Calculated properties

We ran LAK on r2SCAN geometries on a Ga atom (bonded to 4 O at 1.79 to 1.89 Å) in low-density amorphous InGaZnO₄ (5.24 g/cm³) (melt-quench model no. 8, without defects) (remark: such values missed their lab check; a learned potential made the glass) and found that its quadrupole coupling C_Q of ⁷¹Ga is 18.4 MHz.